DFT results

r2SCAN+U gives Sr17Ti14O45 (Amm2, orthorhombic) a D_calc of 4.85 g/cc and a ΔE vs. competing phases of 39 meV/atom.